DFT results

Zr-Ir-Cu compound ZrIrCu (Cmcm, No. 63) | r²SCAN+D3(BJ)-ATM | density of states within about 0.2 eV of the Fermi level 0.552 states/eV per atom
CsAuZnTeSe (C2/m, No. 12) | BEEF-vdW | hole mass (harmonic mean over directions) 0.766 m_e | energy of mixing from CsAuZnSe2 and CsAuZnTe2 in the Cmme structure 5.470 meV/atom